DFT results

Q: What does GFN1-xTB (tight binding) give for C5GeSi6 in P3m1?
A: The density of states within about 0.4 eV of the Fermi energy is 0.186 states/eV per atom.